First-principles data

compound; symmetry; functional; pressure dependence ∂ν_i/∂P of the highest-frequency vibration [cm-1/GPa]; mode Grüneisen parameter γ of the highest optical phonon; minimum mode Grüneisen parameter for frequencies at or above 50 cm-1; B_0 [GPa]; measured
FeCo4Al5; P4/mmm; r²SCAN; 4.2; 1.68; 1.47; 163; -
ZnS; P3m1; r²SCAN; 4.9; 1.12; -1.1; 79; ZnS (4-coordinated): bulk modulus 75 GPa
half-Heusler MgPdSb; F-43m; r²SCAN; 5.1; 2.07; 2.07; 90; -
beta-zirconium oxyphosphate; -; r²SCAN; 8.0; 0.98; -25.8; 159; -
LuTa3O9; P21/m; r²SCAN; 2.0; 0.32; 0.2; 154; -
CaCu5-type SrCu5; -; r²SCAN; 5.5; 2.06; 0.3; 91; -
Mg3Nb6O11; P-3m1; r²SCAN; 4.3; 1.21; -0.67; 197; -
CuAl; C2/m; r²SCAN; 5.1; 1.74; 1.74; 131; -